Computed values

1. ordered TaW<sub>0.8</sub>Mo<sub>0.2</sub> (P4/mmm), +3% strain applied along the [110] axis: PET-MAD-S 1.6 (machine-learned potential) strain energy 7.115 meV atom⁻¹, σ (uniaxial, tension positive) 4.707 GPa
2. CrLiCs<sub>2</sub>H<sub>6</sub> (P-3m1), antiferromagnetic order between adjacent (10-10) planes: DFT (PBEsol) calculated band gap 2.30 eV
3. CoTaVSi<sub>2</sub> (I-4m2): PBEsol+DMFT calculated band gap 0.00 eV
4. TaTiRuO<sub>6</sub> (P4<sub>2</sub>nm): DFT (PBEsol) electronic DOS in a window of about ±0.4 eV centered on the Fermi energy 0.335 states/eV per atom, spin polarization ratio near the Fermi energy -46.74 %, maximum site-projected spin moment 0.736 μ_B